DFT results

mBJ predicts that a neutral interstitial Li atom (Li_{i}) in Zr3TiO8 (space group I-42m) (calculated in a cell of 24 atoms) has a total magnetization of the cell of 1 Bohr magnetons and a maximum site-projected spin moment of 0.860 Bohr magnetons.
DFT-r2SCAN gives substitutional Ag on the Fe site (Ag_{Fe}) in MoSi2-type FeAl2 (20% Ag-doped) a total magnetization of the cell of 3 Bohr magnetons and a maximum site-projected spin moment of 1.041 Bohr magnetons.